DFT results

Hf2Zr2N3 in R3m, neutral N vacancy (next to 6 Zr), 28-atom cell by PBE => average DOS within approximately ±0.4 eV of the Fermi level 0.484 states/eV per atom